Simulation summary

When interstitial Cr in beta-Ga2O3 (C2/m) (with the pure elements as reservoirs) is calculated with HSE (remark: a lower state may be missing; a hybrid suits this metal reservoir poorly; not checked against measurements), the charge-state 0 formation energy (E_F at the VB maximum) is 4.16 eV. When an ordered monolayer of the thiol C6H6S (R-SH → RS* + H*, R = phenyl, H* on a surface anion) on clean anatase TiO2(101) surface (areal density 2.58 nm⁻², 1-molecule supercell) is calculated with optB88-vdW on rev-vdW-DF2 geometries (remark: not checked against measurements; protons moved, so the layer isn't quite the equation's product), the average reaction energy per adsorbate (uncoated surface and gas as reference, negative = favourable) is -1.44 eV. When grain boundary diffusion of Ag along the Σ5 (210)[001] symmetric tilt grain boundary in fcc Cu is calculated with RPBE (remark: the same calculation in r2SCAN missed its lab check), the energy of the segregated solute minus that at its most stable site in bulk Cu is -0.49 eV. We ran r²SCAN on an O atom (bonded to 1 In and 3 Zn; 2.62 Å from the defect) at an O vacancy holding one H (charge -1; as H on metal; the missing O was bonded to 3 In and 1 Zn; nearest metals Zn at 1.8 Å, In at 1.8 Å, In at 2.2 Å, Zn at 2.9 Å and In at 3.2 Å) in amorphous InZnO_x (In/Zn = 2/1) (remark: such values missed their lab check; a learned potential made the glass; it may ionize in a larger cell; metals trap two of the electrons, and in HSE06 such forms are almost never as stable as charge +1; the sign means little, as η is near 1) and found that its ¹⁷O quadrupole coupling C_Q (eQV_zz/h) is 2.00 MHz and its quadrupole asymmetry parameter η is 0.99. We ran scalar-relativistic r²SCAN on a free pair of neutral copper and ruthenium atoms (different orbitals for different spins, lowest state found) and found that its S² expectation value at an internuclear distance of 0.3 Å is 0.76, its S² expectation value at an internuclear distance of 0.35 Å is 0.76, its S² expectation value at an internuclear distance of 0.4 Å is 0.76, its S² expectation value at an internuclear distance of 0.45 Å is 0.76, its S² expectation value at an internuclear distance of 0.5 Å is 0.76 and its S² expectation value at an internuclear distance of 0.6 Å is 0.76. When gaseous YCl3(C2H4) (name: trichloro(ethylene)yttrium) is calculated with ωB97X-D3(BJ), the charge on the Y atom from Hirshfeld population analysis (HPA) is 0.67 e, the Hirshfeld charge q(Cl) per atom is -0.30 e and the ethylene ligand charge (Hirshfeld) is 0.24 e. We ran PBEsol ΔSCF on HSE06 geometries on a Si atom (bonded to 1 H at 1.49 Å, 1 O at 1.64 Å and 2 Si at 2.32 to 2.33 Å; 0.6 Å into the Si from the interface) in a stack of HfO2/Si(001) (remark: atoms' shifts narrowly missed their lab check; one small model of the interface; the frozen core made Si's shifts 12% too large in test molecules) and found that its ΔBE(Si 2p) vs. the mean in the Si interior is 0.76 eV, its Si 2p XPS shift (initial-state part, referenced to the average peak position inside the Si) is 0.23 eV and its final-state screening component of the Si 2p XPS shift from the mean line in the bulk-like region of the Si is 0.53 eV. We ran r²SCAN on an O atom (bonded to 2 In and 1 Ga; 3.44 Å from the defect) at an O vacancy holding one H (charge -1; as H on metal; the missing O was bonded to 3 Ga; nearest metals Ga at 1.9 Å, Ga at 2.4 Å, Ga at 2.5 Å, Ga at 2.7 Å and Zn at 3.4 Å) in amorphous InGaZnO4 quenched at 3 K/ps (remark: such values missed their lab check; a learned potential made the glass; it may ionize in a larger cell; metals trap two of the electrons, and in HSE06 such forms are almost never as stable as charge +1) and found that its ¹⁷O quadrupole coupling C_Q (eQV_zz/h) is -4.78 MHz and its quadrupole asymmetry parameter η is 0.66. When polar orthorhombic (Pca21) Hf0.5Zr0.5O2 with Ca on 3.12% of the cation sites and compensating vacancies on 1.56% of the O sites ((001) film at 0% biaxial strain, one quasi-random Zr16Hf15CaO63 cell, uniform polarization reversal with the polar and spacer layers swapping roles) is calculated with r²SCAN+rVV10, the average relative displacement of anions and cations on polarization reversal is 0.539 Å and the anion effective charge Z_eff averaged over its displacement is -1.97 e. We ran r²SCAN+rVV10//rev-vdW-DF2 on the loss of one H atom from adsorbed AlH(CH2CHCH2) to the Al/Ir-terminated IrAl(110) surface, leaving Al(CH2CHCH2)* and H* (remark: the same calculation in rev-vdW-DF2 missed its lab check) and found that its forward barrier E_a,fwd, referenced to the adsorbed reactant is 0.17 eV. We ran HSE on NaCl-type mercury telluride (r2SCAN-relaxed structure) (remark: without dispersion, so weakly bound layers or chains may lie too far apart; the lattice has imaginary phonons at 295 K in one or more functionals) and found that its Fermi velocity averaged over the Fermi surface is 9.45 ×10⁵ m/s. When the ligand transfer F* + SiCl4 → Cl* + SiFCl3, which hands Cl to a top Sn atom (originally bonded to 5 O and 1 F) on fluorinated rutile SnO2(110), with 9.3 F per nm² (1.29 nm² cell) is calculated with transition-state theory on r²SCAN+rVV10 (remark: this method missed its lab check on barriers; sensitive to the slab's thickness), the log10 of the gas-surface reaction rate per open site in s⁻¹ at 1 Torr and 150 °C, gas phase as the initial state is -8.3, the log10 of the gas-surface reaction rate per open site in s⁻¹ at 1 Torr and 250 °C, gas phase as the initial state is -6.5, the log10 of the gas-surface reaction rate per open site in s⁻¹ at 1 Torr and 350 °C, gas phase as the initial state is -5.3, the log10 of the rate constant (s⁻¹) from the adsorbed state at 150 °C is -2.0, the log10 of the rate constant (s⁻¹) from the adsorbed state at 250 °C is 0.6 and the log10 of the rate constant (s⁻¹) from the adsorbed state at 350 °C is 2.4. We ran r²SCAN-D4//PBE0-D3(BJ) on the gas-phase reaction NiI2 + SiH4 → NiHI + SiH3I (remark: not checked against measurements; the saddle lies below the separated products; oxidative addition wasn't searched) and found that its Δ‡H (one step, 298 K, from separated reactants) is 61.2 kJ/mol. We ran ωB97M-V/SMD//B3LYP-D4 on Ge(GeH3)2F-H oxidation at the Ge-H bond (Ge cluster model, oxidant: HO2⁻, solvent: water) (with 3 extra water molecules treated explicitly, 1 mol L⁻¹ etchant, oxidation via a multistep mechanism) (remark: this method missed its lab check; no saddle was found, so a constrained structure stands in for it) and found that its E_el(TS1, Ge-O formation) − E_el(separated reactants) is -35.1 kJ/mol. When Σ3 (112)[1-10] symmetric tilt grain boundary of CsCl-structured RuAl with substitutional P on Ru sites (segregant areal density 4.59 nm^-2) is calculated with r²SCAN (remark: the solute changed the boundary's structure), the nearest-neighbor P-Ru distance (shortest) is 2.30 Å, the nearest-neighbor P-Al distance (shortest) is 2.65 Å and the additional expansion perpendicular to the boundary plane vs. the clean boundary is 0.09 Å. We ran B2GP-PLYP-D3(BJ)//ωB97X-D3(BJ) on gaseous CFCl3 (name: trichlorofluoromethane) (remark: not checked against measurements) and found that its adiabatic ionization energy (AIE) with the cation as a loose complex of fragments is 11.07 eV, its adiabatic electron affinity (AEA) with a strongly stretched anion geometry is 0.90 eV and its vertical detachment energy (VDE) of the highly stretched anion is 2.88 eV.